First-principles data

[GGA-PBEsol] VS2 in P63/mmc, sheet, 4 layers: D(E) averaged from about 0.2 eV below to about 0.2 eV above EF = 0.686 states/eV per atom, electron spin polarization in an energy window around EF = -17.77 %, largest atomic spin magnetic moment = 0.496 μ_B
[revPBE] BiScSTe2 in R3m, isolated sheet, 1 monolayer: calculated band gap = 0.92 eV
[GGA-PBE] PbSi3C3Sn in Pm: ΔEf = 0.29 eV atom⁻¹
[SevenNet-l3i5 (machine-learned potential)] ordered Sn0.5Si0.5O2 in C2: average volume per atom = 18.5 Å³/atom
[r²SCAN] filled skutterudite LaFe4P12, neutral La on the Fe site (La_Fe), vs. pure elements, 34 atoms/cell (remark: doubtful: it includes the strain energy of another functional's geometry): defect formation enthalpy ΔHf = 4.77 eV
[GGA-PBEsol] HfNbZr2O8 in Fmm2, neutral interstitial H (H_i), vs. pure elements, 24 atoms/cell: defect formation enthalpy ΔHf = 0.42 eV
[GGA-PBEsol] Pb6Zn2Se3Te5 in Amm2: average volume per atom = 29.5 Å³/atom
[HSE06@PBE] YTaO4(0 1 0) in P21/c, 4.9 Å slab: calculated band gap = 6.08 eV; vs measured: bulk YTaO4 (phase not stated): optical gap 5.2 eV (luminescence excitation spectrum)